Compound & Symmetry & Method & Formation energy per atom [eV/atom] \\
\hline
AsIn$_6$P$_4$Sb & Pm & PET-OMat-S (machine-learned potential) & -0.2 \\
CrGa$_2$Ir & Fm$\bar{3}$m & PET-OMat-S (machine-learned potential) & -0.2 \\
NiRh$_4$ & I4/m & GGA-PBEsol & 0.0 \\
GeSiS3 & P21/c & r²SCAN+rVV10 & -0.6 \\